Computed values

| crystal | space group | case | theory | remark | result |
|---|---|---|---|---|---|
| m-ZrO2 | - | chlorine–lanthanum complex (Cl_O–La_Zr), +2 charge state, on the oxygen site with 3 zirconium neighbors between 2.05 and 2.16 Å | r²SCAN | - | net Bader charge of one oxygen atom located 2.0 Å from the centre of the defect -0.99 e; mean QTAIM charge q(O) of 2 atoms 2.5 Å from the centre of the defect -1.33 e; net Bader charge of one oxygen atom located 2.7 Å from the centre of the defect -1.35 e; net Bader charge of one zirconium atom located 2.9 Å from the centre of the defect 2.59 e; net Bader charge of one zirconium atom located 3.0 Å from the centre of the defect 2.62 e; Bader charge on a single O atom at 3.1 Å from the defect centre, the lower of 2 distinct values there -1.34 e |
| α-cristobalite SiO2(101) with a single-silanol density of 4.9 nm⁻² | - | reaction O-Ta(NMe2)4* → O-Ta(NMe2)2(NMeCH2)* + HNMe2 (hydrogen transfer between ligands; following O-H* + Ta(NMe2)5 → O-Ta(NMe2)4* + HNMe2; the grafted Ta is bonded to one O of the surface), 1.63 nm² supercell | r²SCAN+rVV10 | - | TS bond length of the new H-N bond 1.35 Å; TS bond length of the new Ta-C bond 2.41 Å; TS bond length of the scissile C-H bond 1.44 Å; TS bond length of the scissile Ta-N bond 2.24 Å; lower bound on the magnitude of the unstable-mode frequency at the transition state 1433 cm-1 |
| a regular Si-Si bond with added H and OH near the interface of SiO2 on Si(001) (model 3) | - | 1.6 Å into the Si from interface 1 | TASK | one site in one model; shallow levels aren't counted; a lower structure may be missing; its depth differs with its charge | charge state stable for all Fermi levels in the Si band gap 0.00 e |
| the gas-phase ligand exchange Pt(CH3)3Cp + SiH3N(CH3)2 → Pt(N(CH3)2)(CH3)2Cp + SiH3CH3 | - | - | transition-state theory with Eckart tunneling on PW6B95-D3(BJ)//ωB97X-D3(BJ) | not checked against measurements | log₁₀[k∞(100 °C)/(cm³ molec⁻¹ s⁻¹)] -42.9; log₁₀[k∞(200 °C)/(cm³ molec⁻¹ s⁻¹)] -37.5; log₁₀[k∞(300 °C)/(cm³ molec⁻¹ s⁻¹)] -33.9; log₁₀[k∞(400 °C)/(cm³ molec⁻¹ s⁻¹)] -31.3 |
| clean Si(001)-2×1, strained by +3.0% in its plane | - | neutral C atom on Si's site, 2.51 nm² cell | r²SCAN+rVV10 | a bare dimer is flat rather than buckled in some state; its k-points omit Γ, so the gap may be too wide; on this stretched face a flat dimer may be lower | highest occupied level of the slab (with C in the fourth atomic layer (between the dimer rows), relative to vacuum) -5.10 eV; lowest unoccupied level of the slab (with C in the fourth atomic layer (between the dimer rows), relative to vacuum) -4.85 eV; highest occupied level of the slab (with C in the fourth atomic layer (under a dimer row), relative to vacuum) -5.17 eV; lowest unoccupied level of the slab (with C in the fourth atomic layer (under a dimer row), relative to vacuum) -4.82 eV |
| CH3CH(CH3)OH(ads) → CH3CH(CH2)OH(ads) + H(ads) on Me-amd-precovered (2.5 nm⁻²) Ir(111) | - | 1.61 nm² cell, Me-amd: N,N'-dimethylacetamidinate | optB88-vdW//rev-vdW-DF2 | the same calculation in rev-vdW-DF2 missed its lab check on clean surfaces' barriers | ETS − EIS, with the adsorbed reactant as initial state 1.16 eV |
| free-standing fluorite (Fm-3m) CeO2(111) slab with 6 cation layers | - | dopants in the second cation layer: 1 Hf for Ce in a bare 1×2 cell of 102 Å² | one-shot HSE06 on r²SCAN+rVV10 orbitals and geometries | not checked against measurements; one-shot gaps come out too wide in this compound; the k-mesh can miss a band edge | EA (surface nearest the dopants) 2.76 eV; electron affinity (E_vac − EC), far face 2.76 eV; calculated band-gap energy (counting any surface states) 4.36 eV |
| TS of the protolysis WO(NH2)2Cl2(g) + NH3(g) → WO(NH2)3Cl(g) + HCl(g) | - | on the S = 0 spin surface | ωB97X-D3(BJ) | - | d(W–Cl) of the breaking bond 3.71 Å; breaking-bond W-Cl MBO 0.11; d(H–N) of the breaking bond 1.46 Å; breaking-bond H-N MBO 0.27; r(W–N) for the bond being formed 2.07 Å; BO_Mayer(W–N) of the forming bond 0.83 |
| clean silicon (111) surface with its 2×2 adatom–rest-atom reconstruction | - | C atom (bonded to 2 H, C and S) of intact adsorbed EtSH, adsorbate coverage of 0.65 per nm² | r²SCAN+rVV10 | the real surface's full reconstruction is left out; at best metastable, as a reacted form is lower | C-H bond distance 1.09 Å; C–C bond length 1.52 Å; C-S bond distance 1.84 Å; Δz above the uppermost heavy atom of the adsorbate-free surface 2.5 Å |
| amorphous ternary oxide containing indium and gallium in a mole ratio of 2 to 1 | - | O atom (bonded to 2 In and 1 Ga at 1.84 to 2.57 Å), defect-free, melt-quenched sample 8 | r²SCAN with semicore states | such values missed their lab check; a learned potential made the glass | ¹⁷O NMR quadrupolar coupling parameter C_Q 4.44 MHz |
| AlN | P63mc | N-site H at an a+c mixed threading dislocation (TMD), 1/3⟨11-23⟩(1-100) slip system, dislocation line along [0001], lowest-energy core configuration found, 1 defect per 10.0 Å of dislocation length | HSE06 on r²SCAN geometries | the same calculation in r2SCAN missed its lab check in Si; the core shifts or is rebuilt, so it depends on the defects' spacing; may not be converged with the cell's size | binding energy to the dislocation in charge state +2 (positive = attractive) 3.55 eV; binding energy to the dislocation in charge state 0 (positive = attractive) 3.81 eV; binding energy to the dislocation in charge state -2 (positive = attractive) 6.53 eV |
| initially bare Cu(110), then modified (added Cl: 8.4 per nm²) | - | recoil ejection of Cl from the surface, kick along the outward normal to the Cl atom, which has 3 Cl-Cu bonds to the surface and lies 0.41 Å below the highest atom, 0.72 nm² cell at 0 K, one trajectory after a recoil of 3.584 eV | r²SCAN molecular dynamics | - | force pulling the Cl atom back toward the surface at 13.51 fs 1.62 eV/Å; force pulling the Cl atom back toward the surface at 25.26 fs 1.69 eV/Å; force pulling the Cl atom back toward the surface at 42.09 fs 1.28 eV/Å; force pulling the Cl atom back toward the surface at 63.18 fs 0.85 eV/Å; force pulling the Cl atom back toward the surface at 84.67 fs 0.54 eV/Å |
| amorphous In-Zn oxide (In:Zn = 1:2) | - | Zn atom (bonded to 4 O; 3.92 Å from the defect) at an O vacancy holding two H (charge +2; as one H on metal and a hydroxyl; the missing O was bonded to 2 In and 1 Zn; nearest metals Zn at 1.9 Å, In at 2.0 Å, In at 2.0 Å, In at 3.2 Å and Zn at 3.9 Å) | r²SCAN | such values missed their lab check; a learned potential made the glass | ⁶⁷Zn quadrupole coupling C_Q (eQV_zz/h) 22.2 MHz; ηQ 0.63 |
| the aqueous cleavage of the Si-N bond of SiF2-NH in the ring SiF2NH(SiH2NH) (a cluster model of silicon nitride) by acid hydrolysis with H3O⁺ | - | 3 further explicit waters, etchant at 1 mol/L, direct path with no adduct | ωB97M-V/C-PCM//B3LYP-D4 | this method missed its lab check; the change with temperature is unreliable; rough, as its top isn't a saddle; ωB97M-V's Si-N barriers are far below those from measured etch rates | common logarithm of the transition-state theory (TST) rate per bond per second in 1 molar etchant at 80 °C 5.5; common logarithm of the transition-state theory (TST) rate per bond per second in 1 molar etchant at 160 °C 5.1 |
| clean (10-10) surface of GaN | - | surface Ga atom (bonded to 3 N, and to O of the adsorbate; level with the adsorbate-free surface's top heavy atom) beside intact adsorbed acetylacetone (enol), adsorbate coverage of 1.01 per nm² | PBEsol ΔSCF on r²SCAN+rVV10 geometries | its lab check passed, but had no case like this; at best metastable, as a reacted form is lower | Ga 2p3/2 core-level shift with respect to the substrate line 0.27 eV |
| fluorosilicate glass (SiOF) with 7% F (modelled as Si36F8O68) | - | reaction Si-F + H2S → Si-SH + HF of one molecule with one Si-F bond, mean over 3 typical bonds | PBE0-D3(BJ) on r²SCAN+rVV10 geometries | the same calculation in r2SCAN+rVV10 missed its lab check on reaction energies; the glass is a bond-switching model | net reaction energy (zero at infinitely separated molecule and glass, byproduct evolved as free gas, exothermic negative) 0.85 eV |